Simulation summary

r2SCAN with spin–orbit coupling gives conduction electrons in SrHfGeO5 (#15) a S (900 K, doping 1e+18 cm⁻³) of -537 μV/K, a S (900 K, doping 1e+19 cm⁻³) of -341 μV/K and a S (900 K, doping 1e+20 cm⁻³) of -159 μV/K.
r2SCAN with spin–orbit coupling predicts that conduction electrons in ZnInGeAs3 (#8) (remark: The undoped crystal's own electrons and holes change the coefficient by 10 μV/K or more up to 10¹⁸ per cm³ at 300 K, up to 10¹⁹ at 600 K and up to 10²⁰ at 900 K, and the second set's often at heavier doping and lower temperature too. Those values hang on the gap, and on giving electrons and holes the same relaxation time. r2SCAN usually makes a gap too narrow. HSE06 gives these bands a gap of 0.25 eV) has a (PF/τ)_max (300 K) of 6.2 ×10¹⁰ W/(m K² s), a (PF/τ)_max (600 K) of 20 ×10¹⁰ W/(m K² s) and a (PF/τ)_max (900 K) of 37 ×10¹⁰ W/(m K² s).
DFT-r2SCAN predicts that ordered W0.5Mo0.5Se2 (#35) has a n (E ∥ a) of 3.885, a refractive index for light polarized along the b axis of 2.473 and a refractive index n_c (E ∥ c) of 3.855.
r2SCAN and HSE06 gives LiIrF6 (#148) an optical dielectric constant of 2.50, a vibrational part of the static dielectric constant of 2.89, an index of refraction (n) of 1.58, a double refraction of 0.002, a reflectivity below the band gap of 0.051 and an electronic polarizability of 7.82 Å³ per formula unit.